Simulation summary

AM05 predicts that neutral Ca(i) in CaLa5Au6 intermetallic (space group C2/m) (supercell of 24 atoms) has a density of states within about 0.4 eV of the Fermi level of 0.824 states/eV per atom.
optB86b-vdW gives LaTa2Si2C (space group P4/mmm) a density of states within about 0.4 eV of the Fermi level of 0.533 states/eV per atom.
PBEsol gives CaCu3 intermetallic (space group R-3m) a density of states within about 0.4 eV of the Fermi level of 0.404 states/eV per atom.
PBEsol gives W substituting for Cr in MoCr2 (space group Fd-3m) (1 in 16) a density of states within about 0.4 eV of the Fermi level of 1.308 states/eV per atom.
HSE06 predicts that Nb5Si3 (niobium silicide) (space group Fmmm) has a density of states within about 0.4 eV of the Fermi level of 0.320 states/eV per atom.
HSE06 predicts that Y3Au2Al intermetallic (space group P4/mmm) has a density of states within about 0.4 eV of the Fermi level of 0.437 states/eV per atom.
SG4 gives ZrTaC2 (zirconium tantalum carbide) (space group P3m1) a density of states within about 0.4 eV of the Fermi level of 0.269 states/eV per atom.
HSE06 gives Zr3Ti2NbN6 (space group P3m1) a density of states within about 0.4 eV of the Fermi level of 0.310 states/eV per atom.
r²SCAN gives Cs3Bi2 intermetallic (space group C2/c) a density of states within about 0.4 eV of the Fermi level of 0.902 states/eV per atom.
r²SCAN predicts that Ta3V2CN4 (space group P-6m2) has a density of states within about 0.4 eV of the Fermi level of 0.392 states/eV per atom.
HSE06 predicts that Hf(Ti) in ScTiIr intermetallic (space group P31m) (1 in every 9 substituted) has a density of states within about 0.4 eV of the Fermi level of 0.720 states/eV per atom.
optB88-vdW predicts that Mn substituting for Mo in TiMoNi2Al4 (space group Pmm2) (1 in 4) has a density of states within about 0.4 eV of the Fermi level of 0.716 states/eV per atom, a spin polarisation near the Fermi level of -5.32 %, a net spin moment of the cell of 0.954 μB and a largest spin moment on one atom of 2.193 μB.
HISS gives Fr3As (francium arsenide) (space group P63/mmc) (remark: doubtful: the average over energy may be far from the value at the Fermi level itself, and can even change the other way) a density of states within about 0.4 eV of the Fermi level of 0.616 states/eV per atom.
r2SCAN+SOC predicts that In substituting for Sn in Nb4SnC2P (space group P-6m2) (1 in 4) has a density of states within about 0.4 eV of the Fermi level of 0.412 states/eV per atom.
PBEsol predicts that Hf(Cu) in La2CuO4 (lanthanum copper oxide) (space group Cmce) (1 in every 4 substituted) has a density of states within about 0.4 eV of the Fermi level of 0.106 states/eV per atom.
SCAN predicts that As(Ge) in CuTiGe (copper titanium germanide) (space group Pnma) (doped with 25% arsenic) has a density of states within about 0.4 eV of the Fermi level of 0.595 states/eV per atom.